Calculated properties

| compound | space group | case | theory | result |
|---|---|---|---|---|
| rhombohedral Sc2SiTe | No. 166 | - | r2SCAN | elongation of the equilibrium crystal shape 1; flatness of the Wulff polyhedron 1.02; surface area fraction of the dominant form on the equilibrium crystal shape 94 %; average surface energy of the equilibrium crystal shape 0.686 J m⁻²; formation energy E_f of 5 nm NPs -0.925 eV/atom; Wulff shape sphericity Ψ 0.82 |
| NiRuS4 | P21/c | (001) surface | RPBE | energy of carbon adsorption with the revised Perdew–Burke–Ernzerhof (RPBE) functional 2.91 eV |